DFT results

| Formula | Space group | System | Functional | Remark | Highest-frequency Γ mode without LO–TO splitting [1/cm] |
|---|---|---|---|---|---|
| HgLi$_2$SiSTe$_3$ | Cm | - | DFT-PBEsol | without LO-TO splitting | 490 |
| CuTi$_3$ | Pm$\bar{3}$m | - | EAM (force field) | without LO-TO splitting | 299 |
| BaCuAlH6 | F-43m | - | PET-MAD-S 1.6 (machine-learned potential) | without LO-TO splitting | 1248 |
| Ta7Ni | Pm-3 | - | SevenNet-0 (machine-learned potential) | without LO-TO splitting | 191 |
| Al$_3$Zr$_2$Hf$_2$ | P6/mmm | - | MACE-MPA-0 (machine-learned potential) | without LO-TO splitting | 299 |
| MgCl2 | - | sheet, -0.5% biaxial strain in its plane | WC | without LO-TO splitting | 413 |
| Li$_2$PbF$_6$ (lithium hexafluoroplumbate) | R3 | - | PET-MAD-S 1.6 (machine-learned potential) | without LO-TO splitting | 526 |
| C5H13Cl3N2Mg | P21 | - | SevenNet-0+D3(BJ) (machine-learned potential) | without LO-TO splitting | 3215 |
| Be$_2$Sn$_2$P$_3$Bi | C2 | - | vdW-DF2 | without LO-TO splitting | 486 |
| Al$_2$Co | Fm$\bar{3}$m | - | DFT-PBEsol | without LO-TO splitting | 333 |
| Cd3P2O8 | P-1 | - | DFT-PBEsol | without LO-TO splitting | 1029 |
| TaCrIr6 | P4/mmm | - | DFT (LDA) | without LO-TO splitting | 219 |
| AgCo$_7$Ta$_4$ | R$\bar{3}$m | - | EAM (force field) | without LO-TO splitting | 408 |
| Ni$_3$PdPt$_3$Fe$_7$ | P4mm | - | DFT-PBEsol | without LO-TO splitting | 286 |
| SrBaSbBr | R3m | - | SevenNet-0 (machine-learned potential) | without LO-TO splitting | 123 |
| InTiCl$_6$ | R$\bar{3}$ | - | DFT-r2SCAN | without LO-TO splitting | 273 |
| ordered CaS$_{0.8}$Se$_{0.2}$ | C2/m | - | PET-OMat-S (machine-learned potential) | without LO-TO splitting | 265 |
| C8H6N2O2Te4 | P-1 | - | rVV10 | without LO-TO splitting | 3055 |
| Mn4AuC2As | P-6m2 | - | DFT-HSE06 | doubtful; without LO-TO splitting | 456 |
| Bi$_2$VZr$_3$Ta$_3$ | P$\bar{6}$2m | - | PET-OMat-S (machine-learned potential) | without LO-TO splitting | 255 |
| MnLiCs$_2$H$_6$ | P$\bar{3}$m1 | - | DFT-PBEsol | without LO-TO splitting | 1592 |
| tetragonal LaGeO2Br | I4mm, No. 107 | - | DFT-PBEsol | without LO-TO splitting | 437 |
| AlGaAu$_2$Sr | I$\bar{4}$m2 | - | MACE-MPA-0 (machine-learned potential) | without LO-TO splitting | 229 |
| Sn$_3$Cu$_2$Au | P6$_3$/mmc | - | SevenNet-0 (machine-learned potential) | without LO-TO splitting | 191 |
| C$_{10}$H$_6$Tl$_2$F$_4$N$_4$ | C2/m | at 4 GPa | rVV10 | without LO-TO splitting | 3223 |
| In$_3$Ga$_3$As$_4$Sb$_2$ | P3m1 | - | PET-OMAD-S (machine-learned potential) | without LO-TO splitting | 247 |
| Pb$_2$Au$_2$LaCa | P$\bar{3}$m1 | - | MACE-MPA-0 (machine-learned potential) | without LO-TO splitting | 161 |
| Ta4Fe2NiPtSn4 | I-4 | - | DFT-PBEsol | without LO-TO splitting | 294 |
| SiHBr$_3$ | P6$_3$ | at 8 GPa | r2SCAN+D3(BJ) | without LO-TO splitting | 2407 |
| GaAu$_2$ | P6$_3$/mmc | - | SevenNet-l3i5 (machine-learned potential) | doubtful: it relaxed to a cell whose proportions differ from the given one's by over 8%; without LO-TO splitting | 169 |
| CdSr$_2$O$_2$I$_2$ | C2/m | - | MACE-MPA-0 (machine-learned potential) | without LO-TO splitting | 478 |
| Pb2MgS3 | Amm2 | - | SevenNet-0 (machine-learned potential) | without LO-TO splitting | 296 |